We ran r²SCAN on KNbN2 [#61] and found that its energy of formation is -1.0 eV/atom.
When Hf9Ge5 [#140] (nonmagnetic calculation) is calculated with r²SCAN, the energy of formation is -0.7 eV/atom.
When TlScGeS4 [P21] is calculated with r²SCAN, the energy of formation is -1.1 eV/atom.
We ran r²SCAN on La2SnO [Pnma] and found that its energy of formation is -2.0 eV/atom.
As measured, In2O3 (Ia-3) has a formation enthalpy of -926 kJ/mol (C-M2O3 type, 298 K). When bixbyite In2O3 [Ia-3] is calculated with r²SCAN, the energy of formation is -1.9 eV/atom.
We ran r²SCAN on Fe2TcIn [P4/nmm] and found that its energy of formation is 0.1 eV/atom.
When ZnAu2SnS4 [#82] is calculated with r²SCAN+rVV10, the energy of formation is -0.3 eV/atom.
We ran r²SCAN on Mg3Pt8Te11 [P-3] and found that its energy of formation is -0.5 eV/atom.
We ran r²SCAN+rVV10 on Ga3Al2O6(AsO4) [#31] and found that its energy of formation is -2.3 eV/atom.
When Li4ZnTeO6 [#43] is calculated with HSE06, the energy of formation is -1.8 eV/atom.
When Mn3Al [#225] is calculated with r²SCAN, the energy of formation is -0.2 eV/atom.
We ran r²SCAN on MoOsBe [#46] and found that its energy of formation is -0.2 eV/atom.
We ran r²SCAN on columbite copper(II) niobate and found that its energy of formation is -2.4 eV/atom.
We ran r²SCAN on CsInRu(CN)6 [#216] and found that its energy of formation is -0.1 eV/atom.
We ran PBEsol on Y2Sc2HfN5 [R-3m] and found that its energy of formation is -2.0 eV/atom.
We ran r²SCAN on half-Heusler HfRhAs and found that its energy of formation is -1.1 eV/atom.
We ran r²SCAN on La3MnSi5 [P-62c] and found that its energy of formation is -0.7 eV/atom.
We ran r²SCAN on SrIr2 [Fd-3m] and found that its energy of formation is -0.3 eV/atom.
We ran r²SCAN on CsLiTi2Ir11Sb2 [#123] and found that its energy of formation is -0.5 eV/atom.
We ran r²SCAN on barium pentatitanate [#14] and found that its energy of formation is -3.4 eV/atom.
We ran r²SCAN+U on TiV2O6 [#136] and found that its energy of formation is -2.7 eV/atom.
We ran HSE06 on Lu4Sn3O12 [P-1] and found that its energy of formation is -2.7 eV/atom.
We ran r²SCAN+rVV10 on NaNiPtSi3 [#164] and found that its energy of formation is -0.4 eV/atom.
When LaTi3NbN5 [#25] is calculated with r²SCAN, the energy of formation is -1.7 eV/atom.
We ran r²SCAN+rVV10 on Ta3S [#129] and found that its energy of formation is -0.5 eV/atom.
We ran r²SCAN+rVV10 on Sn3Ta2NbSe6 [#173] and found that its energy of formation is -0.7 eV/atom.
When La5Ni3Ga2Si3BrF [#160] is calculated with r²SCAN+rVV10, the energy of formation is -1.2 eV/atom.
When NaY3Sc4Si3Te [P4/nmm] is calculated with r²SCAN, the energy of formation is -0.7 eV/atom.
We ran r²SCAN on Ni2Al2Ge [#156] and found that its energy of formation is -0.5 eV/atom.
When In2SnS [#122] is calculated with HSE06+D3, the energy of formation is -0.2 eV/atom.
When Ni6Ru2Al7Si2 [#162] is calculated with r²SCAN, the energy of formation is -0.6 eV/atom.
Measurements on CuAl2 (I4/mcm) find a formation enthalpy of -9.75 kcal/mol, or -0.141 eV/atom (298 K). We ran r²SCAN on theta-CuAl2 [I4/mcm] and found that its energy of formation is -0.2 eV/atom.